DFT results

formula	space group	system	method	remark	result	lab value
Bi-II	-	dilute Ga dopant	r2SCAN+rVV10	it replaces Bi	dissolution energy from the elemental solute 0.46 eV; solute-induced volume change -8.6 Å³ per solute atom	-
cubic ZrBaO3	-	-	r2SCAN meta-GGA	-	ΔEf -3.60 eV atom⁻¹	formation enthalpy -1779.4 kJ/mol
IrSbP	No. 14	Ir vacancy (V_Ir)	r2SCAN with HSE06 band edges	further charges may be stable	(0/1−) defect level above the top of the valence band 0.77 eV; (0/1−) defect level below the bottom of the conduction band 0.69 eV; (1−/2−) defect level above the top of the valence band 0.95 eV; (1−/2−) defect level below the bottom of the conduction band 0.51 eV	-
rubidium potassium sulfide RbKS	No. 62	H at an interstitial site (H_i)	DD-RSH-CAM	-	(1+/1−) defect level above the top of the valence band 3.32 eV; (1+/1−) defect level below the bottom of the conduction band 1.41 eV	-